Simulation summary

Within transition-state theory on optB88-vdW//r2SCAN+rVV10, WCl5 adsorbed on a full inhibitor layer of acetic acid (bound by AcOH + OH* → C2H3O2* + H2O; 3.4 per nm²), less one molecule per cell, on amorphous SiO2 with 4.1 OH per nm² (1.45 nm² cell, gas at 10 Pa) (remark: not checked against measurements; one patch of a glass that a learned potential made; the slab has a lower form; with estimated vibrations) is found to have a log10 θ_eq of the intact molecule at 400 °C, neglecting reactions of -4.2.